CrPrGe3 [P63/mmc] was studied in DFT-r2SCAN, where its density equals 6.99 g/cm³, its energy above competing phases equals 46 meV/atom and its states at Fermi level equals 0.24 per eV per atom. LiV4O5 [I4/m] was studied in DFT-r2SCAN, where its density equals 5.17 g/cm³, its energy above competing phases equals 6 meV/atom, its cohesive energy equals 5.83 eV/atom and its states at Fermi level equals 0.40 per eV per atom.